Computed values

According to HSE06 hybrid DFT, the neutral Mo vacancy (site 1 of 2) in orthorhombic intermetallic Mo$_{2}$Ir$_{5}$Pt (Amm2) (32 atoms per supercell, pure elements as reference) (remark: doubtful: it includes the strain energy of another functional's geometry) has a formation energy of 2.1 eV. At the WC level, cubic intermetallic CoSn (Pm$\bar{3}$m) shows a magnetic moment of 0.3 μB per atom. At the r2SCAN meta-GGA level, a Cu substitutional on Ni in tetragonal niobium nickel silicide (NbNi$_{2}$Si$_{2}$) (I4/mmm) (1/10 substitution) shows a lattice constant a of 3.585 Å, a lattice constant c of 9.975 Å, a mean distance from the doped site to its 4 nearest neighbours of 2.290 Å and a change in volume per atom of 0.440 %. According to HSE06 hybrid DFT, the (11-20) surface of InGa3AsSb3 (R3m) (4.3 Å film) has an ionization energy of 5.3 eV. At the DFT (PBEsol) level, the (11-20) surface of B5P2AsSb2 (R3m) (5.2 Å film) shows a surface energy of 1.4 J/m². According to DFT (PBEsol), an Al substitutional on Mg in tetragonal intermetallic Mg$_{4}$Pd$_{3}$In (P4/mmm) (1/16 substitution) has a density of states within about 0.4 eV of the Fermi level of 0.334 states/eV per atom. According to PET-OMat-S (machine-learned potential), a S substitutional on As (site 3 of 5) in trigonal ordered In$_{0.25}$Ga$_{0.75}$As$_{0.625}$Sb$_{0.375}$ (P3m1) (1/15 substitution) has a substitution energy of -0.1 eV. At the DFT-LDA level, monoclinic tungsten tin fluoride (WSnF$_{5}$) (C2/c) shows a shear modulus (Hill average) of 23.23 GPa, a Young's modulus (Hill average) of 60.02 GPa, a Poisson's ratio (Hill average) of 0.292, a longitudinal speed of sound in a polycrystal of 3.400 km/s, a transverse speed of sound in a polycrystal of 1.844 km/s and an elastic Debye temperature of 255.4 K.